DFT results

* P21/c monoclinic Hf0.5Zr0.5O2 with 6.25% Gd and 3.12% Ce cation-site substitution and 1.56% compensating O-site vacancies, zero stress, one Zr15Hf14Gd2CeO63 special quasirandom structure (SQS): r2SCAN ε_r^S (static, mean) 19.3, minimum principal static dielectric constant (clamped, constant strain) 16.5, intermediate principal static dielectric constant at constant strain 19.7, largest principal low-frequency dielectric constant, clamped (fixed strain) 21.7
* anatase-type TiO2 containing 1 oxygen vacancy and 1 Ti-site Zn for every 16 formula units, lowest arrangement found, stress-free, space group Pm, the ideal anatase cell's axes a ≤ b, single domain at 0 K and fixed strain: LDA (remark: the same calculation in r2SCAN+rVV10 missed its lab check; the cell is polar, so this may be a frozen ferroelectric's response) isotropic average of the static dielectric tensor 39.4, static relative permittivity along the a axis 45.1, static permittivity in the b direction 49.1, zero-frequency relative permittivity for E ∥ c 24.0
* ZrO2 in the tetragonal P42/nmc structure with Lu replacing 6.25% of the cations, charge-balanced by vacancies on 1.56% of the O sites, lattice-matched to the polar phase's (111) plane under +2% biaxial strain, own minimum-energy orientation, cation disorder from a single Zr30Lu2O63 SQS: PBEsol (remark: the same calculation in r2SCAN+rVV10 missed its lab check; the tetragonal cell is distorted, and is tetragonal only on average) ε_r^S (static, mean) 48.8, out-of-plane static dielectric constant (constant strain, fourfold axis ~55° from the surface normal) 28.9, minimum principal static dielectric constant (clamped, constant strain) 21.4, intermediate principal static dielectric constant at constant strain 37.6, largest principal low-frequency dielectric constant, clamped (fixed strain) 87.4
* Sn-substituted perovskite BaTiO3 (1 Sn on Ti sites per 8 formula units), stress-free R3m reference state, axes a_pc ≤ b_pc ≤ c_pc, monodomain at 0 K, fixed-strain boundary conditions: LDA (remark: the same calculation in r2SCAN+rVV10 missed its lab check; the cell is polar, so this may be a frozen ferroelectric's response) isotropic average of the static dielectric tensor 61.0, static relative permittivity along the a axis 61.0, static permittivity in the b direction 61.0, zero-frequency relative permittivity for E ∥ c 61.0
* monoclinic (P21/c) Hf0.5Zr0.5O2 with Gd on 12.5% of the cation sites, Ti on 6.25% of the cation sites and compensating vacancies on 3.12% of the O sites, stress-free, one quasi-random Hf13Zr13Gd4Ti2O62 cell: LDA ε_r^S (static, mean) 19.2, minimum principal static dielectric constant (clamped, constant strain) 15.7, intermediate principal static dielectric constant at constant strain 19.9, largest principal low-frequency dielectric constant, clamped (fixed strain) 22.0
* O-deficient, Y-doped monoclinic HfO2 (P21/c), 12.5% of cation sites holding Y and 3.12% of O sites empty for charge neutrality, lattice-matched to the polar phase's (111) plane under +2% biaxial strain, own minimum-energy orientation, cation disorder from a single Hf28Y4O62 SQS: r2SCAN+rVV10 (remark: not checked against measurements) ε_r^S (static, mean) 17.9, clamped static out-of-plane κ for a long axis about 55° and a 2-fold axis about 55° to the film normal, the normal lying in the obtuse angle 18.5, one third of the trace of the optical dielectric tensor 4.56, minimum principal static dielectric constant (clamped, constant strain) 15.7, intermediate principal static dielectric constant at constant strain 18.5, largest principal low-frequency dielectric constant, clamped (fixed strain) 19.6
* polar orthorhombic (Pca21) HfO2 with Si on 6.25% of the cation sites, with the dopants filling adjacent cation planes in turn, normal to the polar phase's c axis, stress-free, Hf30Si2O64 cell: r2SCAN+rVV10 ε_r^S (static, mean) 21.8, clamped static relative permittivity along a (long axis) 18.0, static dielectric tensor component ε_22 at constant strain 23.2, static dielectric tensor component ε_33 at fixed strain, with 3 along the polar axis c 24.1
* tetragonal (P42/nmc) ZrO2 with La on 6.25% of the cation sites and Ta on 6.25% of the cation sites, clamped to the polar phase's (001) plane at 0% biaxial strain, in its own lowest orientation, one quasi-random Zr28La2Ta2O64 cell: r2SCAN (remark: the same calculation in r2SCAN+rVV10 missed its lab check) ε_r^S (static, mean) 56.0, strain-clamped static relative permittivity normal to the film, fourfold axis perpendicular to the film normal 80.7, minimum principal static dielectric constant (clamped, constant strain) 20.2, intermediate principal static dielectric constant at constant strain 63.1, largest principal low-frequency dielectric constant, clamped (fixed strain) 84.6
* Lu-Nb co-doped m-ZrO2 (P21/c), 12.5 cat% Lu and 12.5 cat% Nb, zero stress, one Zr24Lu4Nb4O64 special quasirandom structure (SQS): r2SCAN+rVV10 ε_r^S (static, mean) 21.0, minimum principal static dielectric constant (clamped, constant strain) 16.7, intermediate principal static dielectric constant at constant strain 22.3, largest principal low-frequency dielectric constant, clamped (fixed strain) 24.1
* anatase TiO2 with 1 N for O and 1 interstitial H in 16 formula units, lowest arrangement found, stress-free, space group Pm, the ideal anatase cell's axes a ≤ b, single domain at 0 K and fixed strain: PBEsol (remark: the same calculation in r2SCAN+rVV10 missed its lab check) isotropic average of the static dielectric tensor 50.8, static relative permittivity along the a axis 58.9, static permittivity in the b direction 63.9, zero-frequency relative permittivity for E ∥ c 29.6
* tetragonal (P42/nmc) ZrO2 with Y on 12.5% of the cation sites and compensating vacancies on 3.12% of the O sites, stress-free, one quasi-random Zr28Y4O62 cell: LDA (remark: the same calculation in r2SCAN+rVV10 missed its lab check) ε_r^S (static, mean) 32.2, minimum principal static dielectric constant (clamped, constant strain) 26.7, intermediate principal static dielectric constant at constant strain 34.2, largest principal low-frequency dielectric constant, clamped (fixed strain) 35.8
* monoclinic (P21/c) ZrO2 with Ti on 6.25% of the cation sites, clamped to the polar phase's (001) plane at +3% biaxial strain, in its own lowest orientation, one quasi-random Zr30Ti2O64 cell: PBEsol (remark: not checked against measurements) ε_r^S (static, mean) 22.1, strain-clamped static permittivity along the film normal, with both the long axis and the twofold axis in the plane of the film 25.0, one third of the trace of the optical dielectric tensor 5.39, minimum principal static dielectric constant (clamped, constant strain) 18.2, intermediate principal static dielectric constant at constant strain 23.0, largest principal low-frequency dielectric constant, clamped (fixed strain) 25.2
* anatase-type TiO2 with Zr occupying 1 of the Ti sites in 8 formula units, (101) film at +2% biaxial strain, space group P1, the ideal anatase cell's axes, single domain at 0 K and fixed strain: r2SCAN+rVV10 with PBEsol's Born charges and ε∞ (remark: this method missed its lab check; the cell is polar, so this may be a frozen ferroelectric's response) isotropic average of the static dielectric tensor 61.1, out-of-plane ε(0) 54.4, static relative permittivity along the a axis 61.6, static permittivity in the b direction 90.8, zero-frequency relative permittivity for E ∥ c 30.8
* Ce-substituted HfO2 (monoclinic, P21/c) with a Ce cation fraction of 12.5%, lattice-matched to the polar phase's (001) plane under +2% biaxial strain, own minimum-energy orientation, cation disorder from a single Hf28Ce4O64 SQS: r2SCAN+rVV10 (remark: not checked against measurements) ε_r^S (static, mean) 19.4, strain-clamped static permittivity along the film normal, with both the long axis and the twofold axis in the plane of the film 21.9, one third of the trace of the optical dielectric tensor 4.81, minimum principal static dielectric constant (clamped, constant strain) 16.8, intermediate principal static dielectric constant at constant strain 19.4, largest principal low-frequency dielectric constant, clamped (fixed strain) 21.9
* anatase-type TiO2 containing 1 oxygen vacancy and 2 Ti-site Lu for every 8 formula units, most stable configuration found, cell and ions fully relaxed, P1 symmetry, ideal anatase axes (a ≤ b), single-domain response at fixed strain, T = 0 K: LDA (remark: the same calculation in r2SCAN+rVV10 missed its lab check; the anatase cell is probably only metastable; the anatase cell is partly reconstructed) isotropic average of the static dielectric tensor 18.7, static relative permittivity along the a axis 15.6, static permittivity in the b direction 20.8, zero-frequency relative permittivity for E ∥ c 19.7
* rutile TiO2, (110) film strained 25% of the way to the lattice of RhO2, space group Ima2, the ideal rutile cell's axes a ≤ b, single domain at 0 K and fixed strain: r2SCAN+rVV10 with PBEsol's Born charges and ε∞ (remark: this method missed its lab check; its symmetry isn't settled; undoped rutile TiO2 comes out much too soft) isotropic average of the static dielectric tensor 510, out-of-plane ε(0) 387, static relative permittivity along the a axis 331, static permittivity in the b direction 331, zero-frequency relative permittivity for E ∥ c 860
* Hf0.5Zr0.5O2 (polar orthorhombic Pca2₁) doped with Lu on 6.25% of the cation sublattice and charge-balanced by vacancies on 1.56% of O sites, zero stress, one Hf15Zr15Lu2O63 special quasirandom structure (SQS): PBEsol ε_r^S (static, mean) 23.9, clamped static relative permittivity along a (long axis) 20.9, static dielectric tensor component ε_22 at constant strain 25.7, static dielectric tensor component ε_33 at fixed strain, with 3 along the polar axis c 25.0
* perovskite SrTiO3 with 1 Bi and 1 Na both substituting for Sr per 4 formula units, 0 K clamped monodomain response, lowest-energy atomic arrangement found, zero-stress geometry in Pm, axes a_pc ≤ b_pc ≤ c_pc: r2SCAN+rVV10 with PBEsol's Born charges and ε∞ (remark: this method missed its lab check; the cell is polar, so this may be a frozen ferroelectric's response; omits the quantum motion that keeps real SrTiO3 non-polar) isotropic average of the static dielectric tensor 56.5, static relative permittivity along the a axis 65.2, static permittivity in the b direction 74.3, zero-frequency relative permittivity for E ∥ c 30.1
* Hf0.5Zr0.5O2 in the tetragonal P42/nmc structure with Gd replacing 12.5% of the cations, charge-balanced by vacancies on 3.12% of the O sites, lattice-matched to the polar phase's (001) plane under 0% biaxial strain, own minimum-energy orientation, cation disorder from a single Hf14Zr14Gd4O62 SQS: r2SCAN+rVV10 (remark: this method missed its lab check; the tetragonal cell is distorted, and is tetragonal only on average) ε_r^S (static, mean) 31.3, strain-clamped static relative permittivity normal to the film, fourfold axis perpendicular to the film normal 30.9, minimum principal static dielectric constant (clamped, constant strain) 26.7, intermediate principal static dielectric constant at constant strain 30.3, largest principal low-frequency dielectric constant, clamped (fixed strain) 36.9
* polar orthorhombic (Pca21) Hf0.5Zr0.5O2 with Ca on 3.12% of the cation sites, compensating vacancies on 1.56% of the O sites and uncompensated vacancies on 3.12% of the O sites, stress-free, one quasi-random Zr16Hf15CaO61 cell: HSE06 (remark: not checked against measurements) ε_r^S (static, mean) 23.5, one third of the trace of the optical dielectric tensor 4.87, clamped static relative permittivity along a (long axis) 20.2, static dielectric tensor component ε_22 at constant strain 24.8, static dielectric tensor component ε_33 at fixed strain, with 3 along the polar axis c 25.6
* tetragonal P42/nmc ZrO2 co-doped with Y on 6.25% of cation sites and F on 3.12% of anion sites, zero stress, one Zr30Y2O62F2 special quasirandom structure (SQS): r2SCAN (remark: the same calculation in r2SCAN+rVV10 missed its lab check) ε_r^S (static, mean) 57.4, minimum principal static dielectric constant (clamped, constant strain) 18.8, intermediate principal static dielectric constant at constant strain 73.3, largest principal low-frequency dielectric constant, clamped (fixed strain) 80.1
* ZrO2 in the tetragonal P42/nmc structure with La replacing 6.25% of the cations, charge-balanced by vacancies on 1.56% of the O sites, lattice-matched to the polar phase's (111) plane under +1% biaxial strain, own minimum-energy orientation, cation disorder from a single Zr30La2O63 SQS: LDA (remark: the same calculation in r2SCAN+rVV10 missed its lab check) ε_r^S (static, mean) 40.3, out-of-plane static dielectric constant (constant strain, fourfold axis ~55° from the surface normal) 34.1, minimum principal static dielectric constant (clamped, constant strain) 22.9, intermediate principal static dielectric constant at constant strain 44.1, largest principal low-frequency dielectric constant, clamped (fixed strain) 54.0
* monoclinic (P21/c) HfO2 with La on 3.12% of the cation sites, Gd on 3.12% of the cation sites and compensating vacancies on 1.56% of the O sites, stress-free, one quasi-random Hf30LaGdO63 cell: r2SCAN ε_r^S (static, mean) 18.2, minimum principal static dielectric constant (clamped, constant strain) 15.4, intermediate principal static dielectric constant at constant strain 19.1, largest principal low-frequency dielectric constant, clamped (fixed strain) 20.2
* O-deficient, Sr-doped monoclinic ZrO2 (P21/c), 3.12% of cation sites holding Sr and 1.56% of O sites empty for charge neutrality, lattice-matched to the polar phase's (001) plane under 0% biaxial strain, own minimum-energy orientation, cation disorder from a single Zr31SrO63 SQS: r2SCAN (remark: not checked against measurements) ε_r^S (static, mean) 20.4, static ε_zz at fixed strain, z along the film normal, the long axis along z and the twofold axis normal to z 17.1, one third of the trace of the optical dielectric tensor 4.82, minimum principal static dielectric constant (clamped, constant strain) 16.8, intermediate principal static dielectric constant at constant strain 22.0, largest principal low-frequency dielectric constant, clamped (fixed strain) 22.3
* Si-substituted HfO2 (monoclinic, P21/c) with a Si cation fraction of 18.8%, zero stress, one Hf26Si6O64 special quasirandom structure (SQS): r2SCAN+rVV10 (remark: the monoclinic phase is strongly distorted) ε_r^S (static, mean) 19.0, minimum principal static dielectric constant (clamped, constant strain) 15.7, intermediate principal static dielectric constant at constant strain 19.3, largest principal low-frequency dielectric constant, clamped (fixed strain) 21.8
* tetragonal (P42/nmc) Hf0.5Zr0.5O2 with Gd on 6.25% of the cation sites and compensating vacancies on 1.56% of the O sites, stress-free, one quasi-random Hf15Zr15Gd2O63 cell: HSE06 (remark: the same calculation in r2SCAN+rVV10 missed its lab check; the tetragonal cell is distorted, and is tetragonal only on average; the cell is held, and may deform if free) ε_r^S (static, mean) 35.6, minimum principal static dielectric constant (clamped, constant strain) 21.6, intermediate principal static dielectric constant at constant strain 40.0, largest principal low-frequency dielectric constant, clamped (fixed strain) 45.4
* Al-doped rutile TiO2 with 2 Al replacing Ti and 1 O vacancy per 16 formula units, lowest arrangement found, (001) film at -1% biaxial strain, space group Fmm2, the ideal rutile cell's axes a ≤ b, single domain at 0 K and fixed strain: LDA (remark: the same calculation in r2SCAN+rVV10 missed its lab check; the rutile cell can't hold a distortion that may lower it; functionals disagree on whether it's polar; the cell is polar, so this may be a frozen ferroelectric's response; undoped rutile TiO2 comes out much too soft) isotropic average of the static dielectric tensor 149, out-of-plane ε(0) 307, static relative permittivity along the a axis 69.8, static permittivity in the b direction 69.8, zero-frequency relative permittivity for E ∥ c 307
* tetragonal P42/nmc HfO2 with Te substituting 3.12% of the cations, zero stress, one Hf31TeO64 special quasirandom structure (SQS): PBEsol (remark: the same calculation in r2SCAN+rVV10 missed its lab check; the tetragonal cell is distorted, and is tetragonal only on average; the cell is held, and may deform if free; linear only in small fields; functionals disagree widely) ε_r^S (static, mean) 34.7, minimum principal static dielectric constant (clamped, constant strain) 22.7, intermediate principal static dielectric constant at constant strain 33.5, largest principal low-frequency dielectric constant, clamped (fixed strain) 48.0
* monoclinic (P21/c) ZrO2 with La on 12.5% of the cation sites and compensating vacancies on 3.12% of the O sites, clamped to the polar phase's (001) plane at +2% biaxial strain, in its own lowest orientation, one quasi-random Zr28La4O62 cell: r2SCAN+rVV10 (remark: not checked against measurements) ε_r^S (static, mean) 21.0, strain-clamped static permittivity along the film normal, with both the long axis and the twofold axis in the plane of the film 23.3, one third of the trace of the optical dielectric tensor 4.77, minimum principal static dielectric constant (clamped, constant strain) 18.2, intermediate principal static dielectric constant at constant strain 21.4, largest principal low-frequency dielectric constant, clamped (fixed strain) 23.4
* tetragonal (P42/nmc) HfO2 with Tm on 12.5% of the cation sites and compensating vacancies on 3.12% of the O sites, stress-free, one quasi-random Hf28Tm4O62 cell: PBEsol (remark: the same calculation in r2SCAN+rVV10 missed its lab check; the tetragonal cell is distorted, and is tetragonal only on average; the cell is held, and may deform if free; nearer to cubic than to tetragonal) ε_r^S (static, mean) 28.9, minimum principal static dielectric constant (clamped, constant strain) 25.9, intermediate principal static dielectric constant at constant strain 28.9, largest principal low-frequency dielectric constant, clamped (fixed strain) 31.9
* polar orthorhombic (Pca21) HfO2 with Ba on 3.12% of the cation sites and compensating vacancies on 1.56% of the O sites, (001) film at +1% biaxial strain, one quasi-random Hf31BaO63 cell: r2SCAN (remark: not checked against measurements) ε_r^S (static, mean) 23.4, film k value (static, out-of-plane, fixed strain) 24.2, one third of the trace of the optical dielectric tensor 4.67, clamped static relative permittivity along a (long axis) 20.6, static dielectric tensor component ε_22 at constant strain 25.3, static dielectric tensor component ε_33 at fixed strain, with 3 along the polar axis c 24.2
* O-deficient, Tb-doped monoclinic Hf0.5Zr0.5O2 (P21/c), 12.5% of cation sites holding Tb and 3.12% of O sites empty for charge neutrality, zero stress, one Hf14Zr14Tb4O62 special quasirandom structure (SQS): HSE06 ε_r^S (static, mean) 18.1, minimum principal static dielectric constant (clamped, constant strain) 15.8, intermediate principal static dielectric constant at constant strain 18.4, largest principal low-frequency dielectric constant, clamped (fixed strain) 20.0